DFT results

[r2SCAN meta-GGA] InGaZnO4 in the amorphous phase, Ga atom (bonded to 5 O; 3.92 Å from the defect) at an O vacancy (charge 0; the missing O was bonded to 1 Ga and 2 Zn; nearest metals Ga at 1.5 Å, Zn at 1.5 Å, Zn at 2.2 Å, Ga at 3.2 Å and Ga at 3.6 Å) (remark: not checked against measurements; a learned potential made the glass; with the core hole its sign may differ): ΔE_B(Ga 1s, initial state) with respect to the pristine-film Ga average = 0.23 eV, Ga 1s binding energy shift without final-state effects, relative to the same atom in the absence of the defect = 0.03 eV